Within harmonic transition-state theory on r2SCAN+rVV10//rev-vdW-DF2, the reaction Ru(chd)(CO)2* → Ru(CO)2* + chd* on Al-terminated RuAl(100) (chd: 1,3-cyclohexadiene) (remark: the same calculation in rev-vdW-DF2 missed its lab check on barriers; no saddle was found on the path) is found to have a log10(k_f/s⁻¹) at 200 °C of 4.0, a log10(k_f/s⁻¹) at 300 °C of 5.8, a log10(k_f/s⁻¹) at 400 °C of 7.0 and a lg(k_rev/s⁻¹) at 300 °C, site-normalised, unit coverages of 5.1.
Within r2SCAN+rVV10//rev-vdW-DF2, Al(N(CH3)2)Cl2 adsorbed on Al/Ni-terminated NiAl(110) (remark: the same calculation in rev-vdW-DF2 missed its lab check on binding energies) is found to have a harmonic Gibbs free energy of adsorption at 10 Pa and 200 °C of -0.94 eV, a harmonic Gibbs free energy of adsorption at 10 Pa and 300 °C of -0.65 eV and a harmonic Gibbs free energy of adsorption at 10 Pa and 400 °C of -0.37 eV.